Formula	Space group	Case	Theory	Remark	Minimum Ti–N distance at maximum stress among atoms that are neighbors in the unstrained crystal [Å]	Length of the longest original Ti–N bond at the stress maximum [Å]
TiN	Fm-3m	in shear on (111) along [1-10], other stresses relaxed	r2SCAN	past the first instability in r2SCAN	1.99	2.38